formula & space group & system & method & remark & result \\
\hline
a-In-Zn-O (cation ratio In:Zn = 2:1) & - & O atom (of those within 4 Å) whose 1s level changes most at an O vacancy holding one H (charge -1; with two electrons trapped on metals) & HSE06 ΔSCF on r2SCAN geometries & not checked against measurements; a learned potential made the glass; without the cell's charged background, about 0.2 eV higher per unit of positive charge; most sites may ionize in a larger cell; some sites aren't minima in HSE06; some sites include a lasting rearrangement of the glass; most sites are probably less stable than at charge +1 & ΔEB(O 1s) relative to the O average in the defect-free film (mean of 22 sites) -0.34 eV; minimum ΔEB(O 1s) over 22 sites, referenced to the mean for O in the defect-free film -1.15 eV; O 1s core-level binding energy shift relative to the O average in the defect-free film (maximum over 22 sites) 0.21 eV; chemical shift of the O 1s binding energy with respect to its average in the defect-free film, averaged over the 4 O atoms bound to 2 In and 1 Zn -0.85 eV; mean O 1s core-level binding-energy shift over the 6 sites bonded to 3 In (relative to the O mean in the defect-free film) -0.57 eV; chemical shift of the O 1s binding energy with respect to its average in the defect-free film, averaged over the 3 O atoms bound to 3 In and 1 Zn 0.09 eV \\
a-Ga-Zn-O (cation ratio Ga:Zn = 2:1) & - & O atom (neighbours Ga at 1.83 Å (which has 4 O), Ga at 1.84 Å (4 O), Zn at 1.94 Å (4 O); 2.25 Å from the defect) at an O vacancy (charge 0; the missing O was bonded to 2 Ga and 1 Zn; nearest metals Ga at 1.4 Å, Ga at 1.7 Å, Zn at 2.3 Å, Ga at 3.1 Å and Ga at 3.1 Å) & HSE06 ΔSCF on r2SCAN geometries & not checked against measurements; a learned potential made the glass & EB(O 1s) − ⟨EB(O 1s, defect-free film)⟩ 0.31 eV \\
amorphous multicomponent oxide with In, Ga and Zn cations in a mole ratio of 10:1:1 & - & O atom (neighbours Ga at 1.88 Å (which has 4 O), Zn at 1.97 Å (4 O), In at 2.22 Å (5 O), In at 2.33 Å (5 O); 2.85 Å from the defect) at interstitial H (charge -1; as H on metal; nearest metals In at 1.8 Å, Zn at 2.7 Å, In at 2.9 Å, In at 3.3 Å and Ga at 3.3 Å) & r2SCAN ΔSCF & not checked against measurements; a learned potential made the glass; the structure isn't a minimum in HSE06; usually not the lowest form at this charge; without the cell's charged background, about 0.2 eV higher per unit of positive charge & EB(O 1s) − ⟨EB(O 1s, defect-free film)⟩ 0.53 eV \\
monoclinic-phase (001) HfO2 on top of a-SiO2 & - & O atom (bonded to 2 Si at 1.57 to 1.76 Å with an angle of 133°; 2.3 Å from the defect's centre; 5.0 Å into the amorphous SiO2 from the interface) at interstitial H (charge -1; 4.7 Å into the amorphous SiO2 from the interface) in a stack & PBEsol ΔSCF on HSE06 geometries & atoms' shifts narrowly missed their lab check; one small model of the interface; includes this model's interface dipole & O 1s core-level shift relative to the mean binding energy inside the defect-free monoclinic HfO2 -0.83 eV; initial-state term of ΔEB(O 1s) relative to the mean EB inside defect-free monoclinic HfO2 -2.27 eV; final-state contribution to the O 1s core-level shift relative to the average line inside defect-free monoclinic HfO2 1.44 eV \\
clean β-Si3N4(0001) surface & - & O atom (bonded to C and Si, and to Si of the surface; O-C 1.49 Å, O-Si 1.85 Å, O-surface Si 1.75 Å) of intact adsorbed Si(OEt)4, surface coverage 0.67 nm⁻² & HSE06 ΔSCF on r2SCAN+rVV10 geometries & not checked against measurements; the surface is metastable, as it has a lower form; partly dissociated, with a bond stretched by over 18% & ΔBE(O 1s) vs. O bonded to C and Si in TEOS(g) 1.58 eV \\
amorphous multicomponent oxide with In, Ga and Zn cations in a mole ratio of 4:1:1 & - & O atom (of a hydroxyl; neighbours Zn at 2.10 Å (which has 4 O), In at 2.25 Å (5 O), In at 2.28 Å (6 O); H at 0.973 Å; 0.97 Å from the defect) at interstitial H (charge -1; as a hydroxyl; nearest metals Zn at 2.3 Å, In at 2.6 Å, In at 2.6 Å, Zn at 2.9 Å and In at 3.0 Å) & HSE06 ΔSCF on r2SCAN geometries & a learned potential made the glass; it may ionize in a larger cell; metals trap two of the electrons, and in HSE06 such forms are almost never as stable as charge +1; without the cell's charged background, about 0.2 eV higher per unit of positive charge & EB(O 1s) − ⟨EB(O 1s, defect-free film)⟩ 1.54 eV \\
amorphous HfO2 on amorphous Al2O3 & - & O atom (bonded to 1 Al at 1.74 Å and 2 Hf at 2.09 to 2.32 Å; 2.6 Å from the defect's centre; 1.0 Å into the amorphous HfO2 from the interface) at an O vacancy with added H (charge -1; 0.3 Å into the amorphous HfO2 from the interface) in a stack & PBEsol ΔSCF on HSE06 geometries & atoms' shifts narrowly missed their lab check; one small model of the interface; includes a wider rearrangement of the stack & O 1s CLS vs. the same atom with the defect absent -0.17 eV; O 1s chemical shift due to initial-state effects, relative to the same atom in the defect-free system -0.07 eV; ΔEB^final(O 1s), screening term only, vs. the same atom without the defect -0.10 eV \\
HfO2 on InGaZn4O7 (both amorphous) & - & O atom (bonded to 1 Si at 1.70 Å, 1 Ga at 1.99 Å and 1 In at 2.14 Å; bonded to the added Si; 3.3 Å into the amorphous InGaZn4O7 from the interface) at Si on Zn's site with added H (charge +3; 3.7 Å into the amorphous InGaZn4O7 from the interface) in a stack & PBEsol ΔSCF on HSE06 geometries & atoms' shifts narrowly missed their lab check; one small model of the interface; includes a wider rearrangement of the stack & O 1s CLS vs. mean BE inside defect-free a-InGaZn4O7 1.85 eV; O 1s initial-state shift with respect to the average binding energy in the interior of the amorphous InGaZn4O7 without the defect 1.36 eV; final-state contribution to the O 1s core-level shift relative to the mean line inside defect-free amorphous InGaZn4O7 0.49 eV \\
amorphous In-Ga-Zn oxide (In:Ga:Zn = 3:2:1) & - & O atom (of a hydroxyl; neighbours Ga at 2.07 Å (which has 4 O), In at 2.20 Å (6 O), In at 2.26 Å (7 O); H at 0.979 Å; 0.98 Å from the defect) at interstitial H (charge -1; as a hydroxyl; nearest metals Ga at 2.6 Å, Ga at 2.6 Å, In at 2.6 Å, Ga at 2.6 Å and In at 2.7 Å) & r2SCAN ΔSCF & a learned potential made the glass; it may ionize in a larger cell; metals trap two of the electrons, and in HSE06 such forms are almost never as stable as charge +1; without the cell's charged background, about 0.2 eV higher per unit of positive charge & EB(O 1s) − ⟨EB(O 1s, defect-free film)⟩ 1.13 eV \\
AlN(0001) with 0.75 ML NH2 and 0.25 ML NH3 together capping every top Al atom & - & O atom (in CO2; bonded to C; accepting an H bond from N) of reacted CO2 (turned into CH2NO2 (with NH2 from the slab, on Al)), surface coverage 1.00 nm⁻² & r2SCAN ΔSCF on r2SCAN+rVV10 geometries & not checked against measurements; the slab has an unscreened polarization field; other products may be lower & O 1s BE shift (reference: O attached to C in CO2 vapor) -5.99 eV; ΔBE_initial(O 1s) vs. O bonded to C in CO2(g) -3.61 eV; final-state contribution to the O 1s core-level shift relative to O bonded to C in gas-phase CO2 -2.38 eV \\
Al2O3 on the Ga-terminated GaSb(001) surface & - & O atom (bonded to 2 Al at 1.69 Å with an angle of 123°; 2.5 Å into the amorphous Al2O3 from the interface) in a stack & HSE06 ΔSCF & atoms' shifts narrowly missed their lab check; one small model of the interface & O 1s core-level shift with respect to the mean binding energy in the a-Al2O3 interior -2.00 eV \\
a-Ga-Zn-O (cation ratio Ga:Zn = 1:1) & - & O atom (of a hydroxyl; neighbours Ga at 1.93 Å (which has 5 O), Zn at 2.04 Å (5 O); H at 0.984 Å; 0.98 Å from the defect) at interstitial H (charge -1; as a hydroxyl; nearest metals Zn at 2.6 Å, Ga at 2.6 Å, Zn at 2.7 Å, Zn at 2.8 Å and Ga at 2.9 Å) & HSE06 ΔSCF on r2SCAN geometries & a learned potential made the glass; metals trap two of the electrons; without the cell's charged background, about 0.2 eV higher per unit of positive charge & EB(O 1s) − ⟨EB(O 1s, defect-free film)⟩ 0.11 eV \\
clean NiSi(010) (Pnma setting, b the shortest axis) & - & O atom (bonded to C and Ti) of intact adsorbed Ti(OMe)4, surface coverage 0.89 nm⁻² & RPBE ΔSCF on r2SCAN+rVV10 geometries & not checked against measurements; the thin slab distorts; the surface is metastable, as it has a lower form; partly dissociated, with a bond stretched by over 18% & core-level O 1s binding-energy shift (relative to O bonded to C and Ti in gaseous Ti(OMe)4, after adding the adsorbate-free surface's work function) -0.39 eV \\
orthorhombic Hf0.5Zr0.5O2 between W(001) electrodes & - & O atom (bonded to 1 Hf at 2.06 Å, 2 Zr at 2.20 to 2.21 Å and 1 La at 2.59 Å; bonded to the added La; 3.7 Å into the orthorhombic Hf0.5Zr0.5O2 from the electrode's outer plane that the polarization points towards) at La on Hf's site (2.4 Å into the orthorhombic Hf0.5Zr0.5O2 from the electrode's outer plane that the polarization points towards) in a stack & LAK ΔSCF on r2SCAN geometries & atoms' shifts narrowly missed their lab check; one small model of the interface & O 1s CLS vs. the same atom with the defect absent -0.21 eV \\
Al2O3 on InGaZnO4 (both amorphous) & - & O atom (bonded to 3 Al at 1.77 to 1.97 Å; 4.0 Å into the amorphous Al2O3 from the interface) in a stack & PBEsol ΔSCF on HSE06 geometries & atoms' shifts narrowly missed their lab check; one small model of the interface & O 1s core-level shift with respect to the mean binding energy in the a-Al2O3 interior 0.51 eV; initial-state shift ΔEB of the O 1s level relative to its mean in the interior of the amorphous Al2O3 0.53 eV; O 1s final-state shift vs. the mean BE inside the a-Al2O3 layer -0.02 eV \\
TiN(001)/monoclinic ZrO2(010)/TiN(001) capacitor & - & O atom (bonded to 2 Zr at 1.92 to 2.07 Å and 1 Ti at 2.07 Å; 3.3 Å from the defect's centre; 2.0 Å into the monoclinic ZrO2(010) from the electrode's outer plane) at Cl on O's site (2.3 Å into the monoclinic ZrO2(010) from the electrode's outer plane) in a stack & r2SCAN ΔSCF & atoms' shifts narrowly missed their lab check; one small model of the interface; the stack has a lower, rebuilt form; includes a wider rearrangement of the stack; the stack's own moments are left out & O 1s CLS vs. the same atom with the defect absent 0.65 eV \\
uncovered, distorted (100) face of TaN in its cubic phase & - & O atom (bonded to C, and to Ta of the surface; one of 4 alike) of intact adsorbed dicobalt hexacarbonyl tert-butylacetylene, surface coverage 0.65 nm⁻² & RPBE ΔSCF on r2SCAN+rVV10 geometries & not checked against measurements; the thin slab distorts; the surface is metastable, as it has a lower form; a lower magnetic state wasn't used; partly dissociated, with a bond stretched by over 18%; the slab is probably too thin, so it may be 0.4 eV off & ΔEB(O 1s) + Φ(adsorbate-free surface), relative to gaseous Co2(CO)6(HC≡CtBu), O bonded to C -4.17 eV \\
bixbyite scandia & - & V_Sc–H_i, charge 0, on the Sc site with 6 O at 2.08 to 2.16 Å, atom: O with 1 O at 1.51 Å and 3 Sc at 2.17 to 2.31 Å, 4.3 Å from the defect & PBEsol ΔSCF on r2SCAN geometries & such values missed their lab check; less sure, as charge may have moved towards the hole & O 1s binding energy shift with respect to the pristine bulk 2.58 eV \\
amorphous InGaZnO4 (a-InGaZnO4) & - & hydroxyl's O at interstitial H (charge +1) & HSE06 ΔSCF on r2SCAN geometries & a learned potential made the glass; without the cell's charged background, about 0.2 eV higher per unit of positive charge; some sites aren't minima in HSE06; some sites include a lasting rearrangement of the glass & chemical shift of the O 1s binding energy with respect to its average in the defect-free film, averaged over the 7 O atoms bound to 2 In and 1 Ga 1.65 eV; chemical shift of the O 1s binding energy with respect to its average in the defect-free film, averaged over the 9 O atoms bound to 1 In and 1 Ga 1.18 eV \\
a-In-Ga-O (cation ratio In:Ga = 1:5) & - & O atom (neighbours Ga at 1.87 Å (which has 4 O), Ga at 1.90 Å (4 O), Ga at 2.03 Å (4 O); 2.38 Å from the defect) at an O vacancy (charge 0; the missing O was bonded to 1 In and 2 Ga; nearest metals Ga at 1.4 Å, In at 1.7 Å, Ga at 2.6 Å, Ga at 3.5 Å and Ga at 3.5 Å) & r2SCAN ΔSCF & not checked against measurements; a learned potential made the glass; includes a lasting rearrangement of the glass & EB(O 1s) − ⟨EB(O 1s, defect-free film)⟩ -0.13 eV \\
HfO2 on In3GaZn2O8 (both amorphous) & - & O atom (bonded to 3 Ga at 1.87 to 2.00 Å and 1 Zn at 2.29 Å; 2.5 Å from the defect's centre; 4.9 Å into the amorphous In3GaZn2O8 from the interface) at an O vacancy with added F (charge +1; 2.8 Å into the amorphous In3GaZn2O8 from the interface) in a stack & r2SCAN ΔSCF on HSE06 geometries & atoms' shifts narrowly missed their lab check; one small model of the interface & O 1s CLS vs. the same atom with the defect absent 0.70 eV \\
MgO & Fm-3m & vanadium (V, which isn't a vacancy) on Mg's site, charge +3, atom: O with 1 V at 1.90 Å and 5 Mg at 2.16 to 2.40 Å, 1.9 Å from the defect & r2SCAN ΔSCF & such values missed their lab check & O 1s binding energy shift with respect to the pristine bulk 1.90 eV; initial-state O 1s binding-energy shift with respect to the pristine crystal 2.78 eV; final-state term of the O 1s CLS (referenced to the defect-free bulk) -0.88 eV \\
hydroxylated m-HfO2(001) at a bridging OH coverage of 7.6 nm⁻² & - & O atom (bonded to C, and to Hf of the surface; accepting an H bond from O) of intact adsorbed hexafluoroacetylacetone (enol), surface coverage 0.95 nm⁻² & r2SCAN ΔSCF on r2SCAN+rVV10 geometries & not checked against measurements; at best metastable, as a reacted form is lower & core-level O 1s binding-energy shift relative to O bonded to C in gaseous Hhfac -2.37 eV; initial-state part of the O 1s shift (relative to O bonded to C in gaseous Hhfac) -1.18 eV; ΔBE_fs(O 1s) relative to O bonded to C in gas-phase Hhfac -1.19 eV \\
bare anatase-phase TiO2 (101) substrate & - & O atom (bonded to C, and to Ti of the surface; one of 2 alike) of intact adsorbed Mo(CO)6, surface coverage 0.86 nm⁻² & HSE06 ΔSCF on r2SCAN+rVV10 geometries & not checked against measurements & ΔEB(O 1s) vs. O bonded to C in gas-phase molybdenum hexacarbonyl -0.29 eV \\
amorphous In-Ga-Zn oxide (In:Ga:Zn = 2:3:1) & - & O atom (neighbours Ga at 1.84 Å (which has 4 O), Ga at 1.91 Å (5 O), In at 2.37 Å (5 O), In at 2.39 Å (6 O); 3.91 Å from the defect) at an O vacancy holding one H (charge -1; as H on metal; the missing O was bonded to 2 In, 1 Ga and 1 Zn; nearest metals In at 1.7 Å, Zn at 2.2 Å, Ga at 2.3 Å, In at 3.1 Å and Ga at 3.4 Å) & r2SCAN ΔSCF & not checked against measurements; a learned potential made the glass; it may ionize in a larger cell; metals trap two of the electrons, and in HSE06 such forms are almost never as stable as charge +1; without the cell's charged background, about 0.2 eV higher per unit of positive charge & EB(O 1s) − ⟨EB(O 1s, defect-free film)⟩ 0.35 eV \\
a-In-Ga-O (cation ratio In:Ga = 1:1) & - & O atom (neighbours Ga at 2.01 Å (which has 5 O), In at 2.16 Å (5 O), In at 2.24 Å (4 O), In at 2.34 Å (6 O); 2.62 Å from the defect) at an O vacancy (charge +2; the missing O was bonded to 2 In and 1 Ga; nearest metals In at 2.3 Å, In at 2.4 Å, Ga at 3.3 Å, In at 3.4 Å and In at 3.6 Å) & r2SCAN ΔSCF & not checked against measurements; a learned potential made the glass; without the cell's charged background, about 0.2 eV higher per unit of positive charge & EB(O 1s) − ⟨EB(O 1s, defect-free film)⟩ 0.82 eV \\
amorphous Hf0.5Zr0.5O2 on amorphous SiO2 & - & O atom (bonded to 1 Si at 1.60 Å and 1 Hf at 2.00 Å with an angle of 101°; 2.3 Å from the defect's centre; 1.4 Å into the amorphous SiO2 from the interface) at interstitial H (charge -1; 2.5 Å into the amorphous SiO2 from the interface) in a stack & HSE06 ΔSCF & atoms' shifts narrowly missed their lab check; one small model of the interface; includes this model's interface dipole & O 1s CLS vs. mean BE inside defect-free a-Hf0.5Zr0.5O2 -0.15 eV \\
Al2O3/GaN(0001) & - & O atom (bonded to 3 Al at 1.72 to 1.87 Å; 3.0 Å from the defect's centre; 2.9 Å into the amorphous Al2O3 from the interface at the Ga face (0001) of GaN) at interstitial H (charge -1; 4.2 Å into the amorphous Al2O3 from the interface at the Ga face (0001) of GaN) in a stack & HSE06 ΔSCF & atoms' shifts narrowly missed their lab check; one small model of the interface; the glass has partly ordered & O 1s CLS vs. the same atom with the defect absent -0.51 eV \\
bare (0001)-oriented slab of hexagonal La2O3 & - & surface O atom (bonded to 2 La, and to C of the adsorbate; 1.2 Å above the adsorbate-free surface's top heavy atom) beside reacted hexafluorobutadiene (split into 3 × F (on La) and C4F3 (on La and O)), surface coverage 0.83 nm⁻² & PBEsol ΔSCF on r2SCAN+rVV10 geometries & its lab check passed, but had no case like this; the substrate's O line converged slowly; other products may be lower; a little less sure, as it converged slowly & ΔBE(O 1s) vs. the substrate peak 3.29 eV \\
amorphous multicomponent oxide with In, Ga and Zn cations in a mole ratio of 2:1:1 & - & O atom (neighbours Ga at 1.91 Å (which has 5 O), Ga at 2.02 Å (4 O), In at 2.12 Å (6 O), In at 2.43 Å (7 O); 2.51 Å from the defect) at an O vacancy with one H 2.1 Å away (charge -1; as H on metal; the missing O was bonded to 2 Ga and 1 Zn; the metals nearest to the vacant site are Ga at 1.6 Å, Zn at 1.9 Å, Ga at 1.9 Å, Ga at 2.7 Å and Zn at 3.4 Å) & HSE06 ΔSCF on r2SCAN geometries & not checked against measurements; a learned potential made the glass; it may ionize in a larger cell; metals trap two of the electrons, and in HSE06 such forms are almost never as stable as charge +1; without the cell's charged background, about 0.2 eV higher per unit of positive charge & EB(O 1s) − ⟨EB(O 1s, defect-free film)⟩ 0.06 eV \\
amorphous multicomponent oxide with In, Ga and Zn cations in a mole ratio of 1:1:4 & - & O atom (neighbours Zn at 1.96 Å (which has 4 O), Zn at 2.04 Å (4 O), Zn at 2.05 Å (4 O), In at 2.14 Å (5 O); 2.43 Å from the defect) at an O vacancy (charge +2; the missing O was bonded to 1 In and 3 Zn; nearest metals Zn at 1.8 Å, Zn at 2.0 Å, Zn at 2.2 Å, In at 2.4 Å and Ga at 3.5 Å) & LAK ΔSCF on r2SCAN geometries & not checked against measurements; a learned potential made the glass; without the cell's charged background, about 0.2 eV higher per unit of positive charge & EB(O 1s) − ⟨EB(O 1s, defect-free film)⟩ 0.24 eV \\
H-terminated Si(100)-(2×1) (one H per dimer atom) & - & O atom (in C5HCuF6O2; bonded to C and Cu; one of 2 alike) of the adsorbed product of the step Si-H* + Cu(hfac)2 → Si-Cu(hfac)* + Hhfac, surface coverage 0.85 nm⁻² & r2SCAN ΔSCF on r2SCAN+rVV10 geometries & not checked against measurements; the product may have lower forms; less sure, as electrons probably drifted into a level that the hole pulls down & O 1s XPS peak shift in binding energy, referenced to O with 2 bonded H neighbours in H2O vapour -3.57 eV; final-state contribution to the O 1s core-level shift relative to O bonded to 2 H in gas-phase H2O -4.16 eV \\